Simulation summary

Q: What does DFT (r2SCAN) give for tetragonal CaPdPtGe$_2$ [I-4m2]?
A: The density of states N(E) averaged over approximately E$_F$ ± 0.2 eV is 0.482 states/eV per atom.

Q: What does DFT (PBEsol) give for trigonal Sc$_2$Hf$_3$N$_4$ [P-3m1]?
A: The density of states N(E) averaged over approximately E$_F$ ± 0.2 eV is 0.348 states/eV per atom.

Task: estimate the vdW-DF3-opt2 result for the (110) surface of SnSeTe [Pnma] (7.8 Å film).
Answer: density of states N(E) averaged over approximately E$_F$ ± 0.2 eV 0.402 states/eV per atom

Q: What does mBEEF give for the tetragonal Pt$_4$In(100) surface [I4/m] (t$_{film}$ = 9.4 Å)?
A: The density of states N(E) averaged over approximately E$_F$ ± 0.2 eV is 0.827 states/eV per atom.

Q: What does hybrid DFT (HSE06) give for the tetragonal Li$_2$AuSn$_2$(001) surface [I4$_1$/amd] (t$_{film}$ = 19.6 Å) (remark: doubtful)?
A: The density of states N(E) averaged over approximately E$_F$ ± 0.2 eV is 0.316 states/eV per atom.

Q: What does DFT (r2SCAN) give for the (010) surface of V3S4 [C2/m] (4.8 Å film) (remark: not the ground state)?
A: The density of states N(E) averaged over approximately E$_F$ ± 0.2 eV is 0.308 states/eV per atom, the spin polarization near the Fermi level is -31.37 % and the largest on-site spin moment is 2.065 Bohr magnetons.

Task: estimate the DFT (PBEsol) result for the tetragonal MoPt$_3$Cu$_2$(101) surface [P4/mmm] (t$_{film}$ = 8.0 Å).
Answer: density of states N(E) averaged over approximately E$_F$ ± 0.2 eV 0.738 states/eV per atom

Q: What does DFT (r2SCAN) give for tetragonal MgSc$_5$Ni$_4$ [P4/mmm]?
A: The density of states N(E) averaged over approximately E$_F$ ± 0.2 eV is 0.693 states/eV per atom.

Task: estimate the rev-vdW-DF2 result for monoclinic MoReS$_2$Se$_2$ [Pm].
Answer: density of states N(E) averaged over approximately E$_F$ ± 0.2 eV 0.470 states/eV per atom

Q: What does vdW-DF3-opt2 give for a (100) film of Pd2Au6Al (about 14 Å thick (on the ordered crystal's own axes))?
A: The density of states N(E) averaged over approximately E$_F$ ± 0.2 eV is 0.331 states/eV per atom.

Task: estimate the DFT (PBEsol) result for the trigonal Fr$_2$BiF$_6$(10-10) surface [P-3m1] (t$_{film}$ = 11.4 Å) (remark: doubtful: the average over energy may be far from the value at the Fermi level itself, and can even change the other way).
Answer: density of states N(E) averaged over approximately E$_F$ ± 0.2 eV 0.571 states/eV per atom

Q: What does OFR2 give for the tetragonal Zr$_3$ZnIn$_2$(110) surface [P4/mmm] (t$_{film}$ = 8.7 Å)?
A: The density of states N(E) averaged over approximately E$_F$ ± 0.2 eV is 1.014 states/eV per atom.

Q: What does DFT (PBEsol) give for hexagonal TiCrAs [P-62m]?
A: The density of states N(E) averaged over approximately E$_F$ ± 0.2 eV is 0.591 states/eV per atom.

Q: What does DFT (r2SCAN) give for the rhombohedral W$_4$C$_3$(11-20) surface [R-3m] (t$_{film}$ = 6.0 Å)?
A: The density of states N(E) averaged over approximately E$_F$ ± 0.2 eV is 0.478 states/eV per atom.

Q: What does MS-PBEl give for the tetragonal LaNi$_2$BiSb(100) surface [P4/nmm] (t$_{film}$ = 4.5 Å)?
A: The density of states N(E) averaged over approximately E$_F$ ± 0.2 eV is 0.644 states/eV per atom.

Q: What does DFT (PBEsol) give for the (010) surface of Ag2Cu7Al3 [Imm2] (11.1 Å film) (remark: doubtful)?
A: The density of states N(E) averaged over approximately E$_F$ ± 0.2 eV is 0.301 states/eV per atom.

Q: What does DFT (PBEsol) give for the monoclinic LaNiO$_3$(010) surface [C2/c] (t$_{film}$ = 8.2 Å)?
A: The density of states N(E) averaged over approximately E$_F$ ± 0.2 eV is 0.454 states/eV per atom, the spin polarization near the Fermi level is 15.16 % and the largest on-site spin moment is 0.545 Bohr magnetons.

Task: estimate the HISS result for tetragonal YTi$_2$Co$_2$ [I4/mmm].
Answer: density of states N(E) averaged over approximately E$_F$ ± 0.2 eV 0.589 states/eV per atom

Q: What does SG4 give for the orthorhombic VWAsP(010) surface [Pmn2$_1$] (t$_{film}$ = 11.4 Å)?
A: The density of states N(E) averaged over approximately E$_F$ ± 0.2 eV is 0.577 states/eV per atom.

Task: estimate the MVS result for hexagonal La$_2$AgSi$_3$ [P-6m2].
Answer: density of states N(E) averaged over approximately E$_F$ ± 0.2 eV 0.486 states/eV per atom

Task: estimate the WC result for ScPtCu [I4mm].
Answer: density of states N(E) averaged over approximately E$_F$ ± 0.2 eV 0.534 states/eV per atom and Fermi velocity averaged over the Fermi surface 4.306 10⁵ m/s

Task: estimate the HISS result for the (111) surface of Y6Al2C [Fm-3m] (5.5 Å film).
Answer: density of states N(E) averaged over approximately E$_F$ ± 0.2 eV 1.076 states/eV per atom

Task: estimate the DFT (r2SCAN) result for a slab model of the (100) surface of WPd$_3$ (~9 Å thick ({0001} of the parent hexagonal lattice), outermost Pd replaced by Au).
Answer: density of states N(E) averaged over approximately E$_F$ ± 0.2 eV 0.721 states/eV per atom

Task: estimate the DFT (PBEsol) result for the (11-20) surface of SrPtGa [P-6m2] (6.5 Å film) (remark: doubtful).
Answer: density of states N(E) averaged over approximately E$_F$ ± 0.2 eV 0.599 states/eV per atom